compound	case	theory	remark	result
adsorbate-free β-Ga$_{2}$O$_{3}$(010)	surface Ga atom (bonded to 4 O; 0.1 Å below the adsorbate-free surface's top heavy atom; one of 2 alike) beside reacted B2H6 (split into B2H5 (on O) and H (on Ga)), coverage 0.73 per nm²	r2SCAN ΔSCF on r2SCAN+rVV10 geometries	its lab check passed, but had no case like this; the surface is metastable, as it has a lower form; other products may be lower	core-level Ga 2p3/2 binding-energy shift (relative to the substrate's own line) 0.12 eV; initial-state part of the Ga 2p3/2 shift (relative to the substrate's own line) 0.07 eV; final-state (screening) part of the Ga 2p3/2 shift (relative to the substrate's own line) 0.05 eV
clean GaN(10$\bar{1}$0) slab	surface Ga atom (bonded to 3 N, and to N of the adsorbate; level with the adsorbate-free surface's top heavy atom; Ga-N 1.92 to 1.96 Å, Ga-adsorbate N 1.96 Å) beside intact adsorbed Ti(NMe2)4, coverage 1.01 per nm²	PBEsol ΔSCF on r2SCAN+rVV10 geometries	its lab check passed, but had no case like this; partly dissociated, with a bond stretched by over 18%	core-level Ga 2p3/2 binding-energy shift (relative to the substrate's own line) 0.33 eV